Al<sub>2</sub>AsP (P4/mmm, tetragonal)
functional: rSCAN
calculated band gap: 0.00 eV

Rb<sub>2</sub>PdH<sub>2</sub> (I4/mmm, tetragonal)
functional: LC-ωPBE
calculated band gap: 5.99 eV

Mg<sub>3</sub>RhCu<sub>2</sub>In<sub>3</sub>(10-10) slab (P-62m, hexagonal), 13.1 Å thin film
functional: BLYP
calculated band gap: 0.00 eV

MgCd<sub>4</sub>Se<sub>5</sub>(100) slab (I-4, tetragonal), 14.4 Å thin film
functional: PBEsol
calculated band gap: 0.68 eV

ZrPd<sub>2</sub>Al<sub>5</sub>(100) slab (I4/mmm, tetragonal), 8.2 Å thin film
functional: PBEsol
calculated band gap: 0.00 eV

Ni5Si2 (Cccm)
functional: HSE03
calculated band gap: 0.00 eV

Al2BPAs2 (P3m1)
functional: LDA
calculated band gap: 0.35 eV

LaScH<sub>2</sub>I<sub>4</sub> (C2/m, monoclinic)
functional: HSE06+D3
calculated band gap: 3.21 eV

UMn<sub>4</sub>P<sub>2</sub>(001) slab (P4<sub>2</sub>/mnm, tetragonal), 7.1 Å thin film
functional: PBEsol
calculated band gap: 0.00 eV

Y<sub>6</sub>GaSn<sub>2</sub>(10-10) slab (P-62m, hexagonal), 21.3 Å thin film
functional: HSE06
calculated band gap: 0.00 eV

Nb<sub>4</sub>V<sub>2</sub>Mo<sub>3</sub>(11-20) slab (P-3m1, trigonal), 9.0 Å thin film
functional: HSE06
calculated band gap: 0.00 eV

Ag<sub>2</sub>Al (C2/m, monoclinic)
functional: OFR2
calculated band gap: 0.00 eV

TaNbPt<sub>2</sub>Si<sub>2</sub> (Pmn2<sub>1</sub>, orthorhombic)
functional: HSE06
calculated band gap: 0.00 eV

Cd<sub>5</sub>S<sub>2</sub>Te<sub>3</sub>(100) slab (Imm2, orthorhombic), 8.8 Å thin film
functional: r2SCAN
calculated band gap: 1.95 eV

CdAl<sub>4</sub>Sb<sub>4</sub>S(11-20) slab (R3m, rhombohedral), 8.7 Å thin film
functional: HSE06
calculated band gap: 1.66 eV

FrAuI<sub>2</sub>Cl(100) slab (I4/mmm, tetragonal), 16.2 Å thin film
functional: HSE06
calculated band gap: 1.71 eV

Hf<sub>6</sub>Zr<sub>2</sub>N (Fm-3m, cubic)
functional: HSE06
calculated band gap: 0.00 eV

ZrNbGa(100) slab (P4/nmm, tetragonal), 5.7 Å thin film
functional: HSE06
calculated band gap: 0.00 eV

HfTiMnRh, (110) film, t ≈ 9 Å, outermost Mn atoms replaced with Re
functional: HISS
calculated band gap: 0.00 eV

tetragonal AgGaS<sub>2</sub>
functional: HSE06@PBE
calculated band gap: 2.17 eV
experiment: band gap = 2.64 eV (300 K, direct, absorption)

Hf3Cr3AsP2 (P-62m)
functional: HSE03
calculated band gap: 0.00 eV

CuMnGaS<sub>3</sub> (P1, triclinic)
functional: HSE06
calculated band gap: 1.73 eV

CaNiCN, (100) film, ≈9-Å-thick layer with the outermost Ca substituted by Pb, indices in the ordered crystal's lattice basis
functional: MS-B86bl
calculated band gap: 0.00 eV

TiPdAu(110) slab (I4mm, tetragonal), 9.4 Å thin film
functional: HSE06
calculated band gap: 0.00 eV

Mg<sub>3</sub>La<sub>3</sub>Pt<sub>2</sub>Pd(10-10) slab (P-62m, hexagonal), 13.2 Å thin film
functional: HSE06
calculated band gap: 0.00 eV

Sc<sub>2</sub>MnCo<sub>2</sub>Al (C2/m, monoclinic)
functional: r2SCAN
calculated band gap: 0.00 eV

Mn<sub>2</sub>AsSb(11-20) slab (P-6m2, hexagonal), 7.5 Å thin film
functional: HISS
calculated band gap: 0.00 eV

PbSnSTe (C2/m, monoclinic)
functional: HSE06
calculated band gap: 0.51 eV

NiCuAl<sub>3</sub>, (11-20) film, t ≈ 8 Å, outermost Al atoms replaced with Mg
functional: PBEsol
calculated band gap: 0.00 eV

SrAg<sub>2</sub>Al<sub>2</sub>(100) slab (I4/mmm, tetragonal), 8.7 Å thin film
functional: HSE06
calculated band gap: 0.00 eV

TiAu<sub>9</sub>(010) slab (C2/m, monoclinic), 8.0 Å thin film
functional: HSEsol
calculated band gap: 0.00 eV

Y<sub>3</sub>Pd<sub>2</sub>(100) slab (P4/mbm, tetragonal), 3.8 Å thin film
functional: MS-PBEl
calculated band gap: 0.00 eV